Computed values

Task: estimate the ωB97M-V//r2SCAN+rVV10 result for the reaction N-H* + Hf(OtBu)4 → N-Hf(OtBu)3* + tBuOH (Hf(OtBu)4 = tetrakis(tert-butoxo)hafnium) at a full inhibitor layer of acetic acid (bound by AcOH + NH2* → C2H3O2* + NH3; 4.3 per nm²) on amorphous Si3N4 with 4.3 NH2 and 4.3 NH per nm² (1.16 nm² cell) (remark: not checked against measurements; crowded by its periodic images; from a constrained structure, not a true saddle; its edge-sharing tetrahedra may be unusually reactive; one patch of a glass that a learned potential made; the slab has a lower form).
Answer: activation barrier (from the adsorbed state) 2.35 eV

Task: estimate the rev-vdW-DF2//r2SCAN+rVV10 result for the etch step *WO2 + *Cl → WO2Cl(g) (the W is an adatom, and takes Cl from the terrace) on W(110) with 5.3×10¹⁴ Cl/cm² on its terrace (surface unit cell of 1.13 nm²) (remark: not checked against measurements).
Answer: activation barrier 0.80 eV and reverse barrier (from the adsorbed products) 0.55 eV

Q: What does rev-vdW-DF2//r2SCAN+rVV10 give for the reaction Si-H* + AsH3 → Si-AsH2* + H2 on Si(100)-(2×1) with H-Si-Si-H surface dimers (one H per dimer atom) (1.18 nm² surface unit cell) (remark: r2SCAN+rVV10 missed its lab check on barriers)?
A: The activation barrier (from the adsorbed state) is 1.90 eV and the transition-state energy (relative to the separated reactants) is 1.70 eV.

Task: estimate the r2SCAN+rVV10 result for the etch step *CuF + *F → CuF2(g) (the Cu is an adatom, and takes F from the terrace) on Cu(111) with 4.6×10¹⁴ F/cm² on its terrace (surface unit cell of 0.88 nm²) (remark: not checked against measurements).
Answer: activation barrier (from the start of the path) 0.25 eV and reverse barrier (from the adsorbed products) 0.64 eV

Q: What does optB88-vdW//r2SCAN+rVV10 give for the reaction SiMe3(NMe2) → C5H14NSi* + H* (by C-H scission, on the surface's metal atoms; SiMe3(NMe2) = (dimethylamino)trimethylsilane) on Mo(110), with half a layer of O in threefold hollows (2×1) (1.12 nm² cell) (remark: r2SCAN+rVV10 missed its lab check on barriers)?
A: The activation barrier (from the adsorbed state) is 0.38 eV and the transition-state energy (relative to the separated reactants) is -0.52 eV.

Task: estimate the ωB97M-V//r2SCAN+rVV10 result for the reaction O-Zr(NMe2)3* + H2O + H2O → O-Zr(NMe2)2(OH)* + HNMe2 + H2O (co-reactant's ligand exchange; following O-H* + Zr(NMe2)4 → O-Zr(NMe2)3* + HNMe2; the grafted Zr is bonded to one O and one OH of the surface) on hydroxylated α-cristobalite SiO2(101) with 4.9 single silanols per nm² (surface cell area 1.63 nm²) (remark: r2SCAN+rVV10 missed its lab check on barriers; a barrierless path may exist).
Answer: activation barrier (from the adsorbed state) 0.36 eV, transition-state energy (relative to the separated reactants) -0.96 eV, reverse barrier (from the adsorbed products) 0.77 eV and overall barrier (largest rise from any state to a later one, desorption included) 1.11 eV

Q: What does r2SCAN on r2SCAN+rVV10 geometries give for the reaction B-N + H2O → B-OH + H-N of one molecule with one B-N bond in non-crystalline SiBCN with 8 atom % H (represented by Si28B24N54C8H10) (site: one bond selected for low TS energy, length: 1.45 Å, attacked B neighbours: 3 N, leaving N neighbours: 1 H + 2 B, angles to the bond at N: 104°, 118°) (remark: barely checked against measurements; the glass is a bond-switching model; other bonds change too; this glass's gap and easiest reactions may be those of defects; probably about 0.2 eV too low, to judge by coupled cluster on molecules; includes the molecule's move from another atom, where it may react more easily; the attacked bond doesn't fully break)?
A: The activation barrier (from the molecule's lowest state beside the bond) is 0.81 eV.

Task: estimate the optB88-vdW//r2SCAN+rVV10 result for the reaction MoO2Cl2 → MoO2Cl* + Cl* on pristine Pt(111) (1.07 nm² surface unit cell) (remark: r2SCAN+rVV10 missed its lab check on barriers; a higher saddle may lie on the way; a lower path may exist; its electronic state is in doubt; the adsorbed molecule has a nearly broken bond).
Answer: activation barrier (from the adsorbed state) 0.10 eV

Q: What does ωB97M-V//r2SCAN+rVV10 give for the reaction NH3(g) → NH2* + H* (dissociative adsorption; NH2 goes to the Al atom and H to the N atom) at two bonded surface atoms (bare Al and bare N) on clean AlN (11-20) (surface cell area 1.07 nm²) (remark: r2SCAN+rVV10 missed its lab check on barriers)?
A: The activation barrier (from the adsorbed state) is 1.40 eV, the transition-state energy (relative to the separated reactants) is -0.54 eV and the reverse barrier is 1.06 eV.

Q: What does HSE06-D3(BJ)//r2SCAN+rVV10 give for the reaction O-H* + MoCp2H2 → O-MoH2(C5H5)* + CpH (MoCp2H2 = bis(cyclopentadienyl)dihydridomolybdenum) on hydroxylated ZrO2(-111) in the monoclinic phase, with 4.5 bridging OH/nm² (1.33 nm² surface unit cell) (remark: r2SCAN+rVV10 missed its lab check on barriers; includes a rearrangement of the surface)?
A: The activation barrier (from the adsorbed state) is 1.57 eV.

Task: estimate the r2SCAN+rVV10 result for the ligand transfer F* + AlCl3 → Cl* + AlFCl2, which hands Cl to a top Al atom (originally bonded to 3 O and 3 F) on fluorinated α-Al2O3(0001), with 15.3 F per nm² (1.37 nm² cell) (remark: this method missed its lab check on barriers; a surface atom is also pulled from its site).
Answer: activation barrier (from the adsorbed state) 1.58 eV, transition-state energy (relative to the separated reactants) 1.17 eV and reverse barrier (from the adsorbed products) 0.31 eV

Task: estimate the HSE06-D3(BJ)//r2SCAN+rVV10 result for the reaction SiH3CH3(g) → SiH2CH3* + H* (dissociative adsorption) at two bonded surface atoms (bare Ge and bare Ge) on Si(110) with H termination away from the reaction site (surface cell area 1.25 nm²) (remark: r2SCAN+rVV10 missed its lab check on barriers).
Answer: activation barrier (from the adsorbed state) 0.74 eV, transition-state energy (relative to the separated reactants) 0.18 eV, reverse barrier 2.10 eV and overall barrier (largest rise from any state to a later one) 0.74 eV